[HSE12s] Au2Sn2Sb(010) surface in Cmc21, 18.8 Å film: vacuum work function = 4.43 eV
[SOGGA] Mg8Ga(001) surface in I4/mmm, 8.8 Å film: vacuum work function = 3.65 eV
[r2SCAN] TiPdNiGa(110) surface in F-43m, 6.4 Å film: vacuum work function = 4.26 eV
[PBEsol] FeCoGa(100) surface in I4mm, 4.3 Å film: vacuum work function = 4.27 eV
[HSE06] ScPd3Au3(10-11) surface in R-3, 11.8 Å film: vacuum work function = 4.55 eV
[LDA] Ta3Al2(100) surface in P4/mbm, 17.3 Å film: vacuum work function = 4.53 eV
[r2SCAN] CoPS(010) surface in Pmn21, 8.7 Å film (remark: doubtful): vacuum work function = 5.22 eV
[PBEsol] Fe3Al in I4/mmm, (100) surface, 8.0 Å film: vacuum work function = 4.85 eV
[LDA] Y5SiSe4(100) surface in I4/m, 9.0 Å film: vacuum work function = 2.74 eV
[r2SCAN] Mg6MnGa2, (10-10) slab, about 14 Å thick (on the ordered crystal's own axes), with Al for the outermost Ga: vacuum work function = 3.95 eV
[PBEsol] Ir3Rh, (0001) slab, about 11 Å thick, with Zn for the outermost Ir: vacuum work function = 4.81 eV
[v2-sregTM] Cr6Rh5Pt(001) surface in Immm, 5.6 Å film (remark: doubtful): vacuum work function = 4.82 eV
[r2SCAN-L] SrScHfPt2, (100) slab, about 9 Å thick: vacuum work function = 3.44 eV
[r2SCAN] Ni4S, (001) slab, about 10 Å thick, with Pd for the outermost Ni: vacuum work function = 4.47 eV
[r2SCAN] Sc3Ir2In3, (10-10) slab, about 13 Å thick (on the ordered crystal's own axes), with Mg for the outermost Sc: vacuum work function = 3.89 eV
[BEEF-vdW] TiMoC2 in R-3m, (10-10) surface, 3.5 Å film: vacuum work function = 4.06 eV
[HSE06] BaMg2AgGa(100) surface in I4mm, 9.3 Å film: vacuum work function = 3.12 eV
[HSE06] YPd2Si2(100) surface in I4/mmm, 12.3 Å film: vacuum work function = 4.35 eV
[r2SCAN] TiIn2(100) surface in Cmmm, 4.2 Å film: vacuum work function = 3.95 eV
[HSE06] SrMg4(110) surface in I4/m, 15.2 Å film: vacuum work function = 3.71 eV
[PBEsol] Ir3Cu4Al3(100) surface in P2/m, 5.6 Å film: vacuum work function = 4.63 eV
[LDA] CoGa2Al6(001) surface in Immm, 12.4 Å film (remark: doubtful: the k-mesh, or the interpolation on it, may be too coarse): vacuum work function = 4.55 eV
[r2SCAN] Ag8Ga(100) surface in I4/mmm, 8.5 Å film: vacuum work function = 4.21 eV
[rMS-RPBEl] TaPd2Cu(110) surface in P4/mmm, 6.0 Å film: vacuum work function = 4.43 eV
[r2SCAN] PtPd8(001) surface in I4/mmm, 7.8 Å film: vacuum work function = 5.13 eV
[r2SCAN] Y4AgZn(110) surface in P4/mmm, 5.0 Å film: vacuum work function = 3.05 eV
[HSE06] Rh5NiIn6(001) surface in P2/m, 20.5 Å film: vacuum work function = 4.62 eV
[HSEsol] SrPtGa3(100) surface in Cmcm, 6.3 Å film: vacuum work function = 4.04 eV
[r2SCAN] YbPb(101) surface in P4/mmm, 8.3 Å film: vacuum work function = 3.58 eV
[BEEF-vdW] CaAlSi in I41md, (100) surface, 6.3 Å film: vacuum work function = 3.97 eV
[r2SCAN] Mg3Zn2In, (110) slab, about 9 Å thick (on the ordered crystal's own axes), with Ag for the outermost Mg: vacuum work function = 4.05 eV
[mBEEF] ZrTiMoPd(110) surface in F-43m, 4.5 Å film: vacuum work function = 4.01 eV